Q: What does PBEsol+DMFT give for Fe2Pt3Mn2 (C2/m) (remark: not the ground state)?
A: The calculated bandgap is 0.00 eV.

Task: estimate the r2SCAN+SOC result for VSn2PtS8 (P-3m1, No. 164).
Answer: calculated bandgap 0.00 eV

Task: estimate the MN15-L result for Zr3Pd3Al2Ga (Amm2).
Answer: calculated bandgap 0.00 eV

Q: What does HSE06 hybrid DFT give for Ca4TiN4 (P-1, No. 2) (-3% uniaxial strain along [001], other dimensions held)?
A: The calculated bandgap is 2.58 eV.

Q: What does HSEsol give for C8H7SbO2 (P21)?
A: The calculated bandgap is 3.13 eV.

Task: estimate the N12 result for C7H7NO3Se (P-1, No. 2).
Answer: calculated bandgap 1.63 eV

Task: estimate the HSE12 result for CaLaNi2Si4 (Amm2, No. 38).
Answer: calculated bandgap 0.00 eV

Q: What does r2SCAN+SOC give for tantalum monoboride (Pnma, No. 62)?
A: The calculated bandgap is 0.00 eV.
When TaB (Cmcm) is measured, the band gap is 0 eV (a metal, no gap).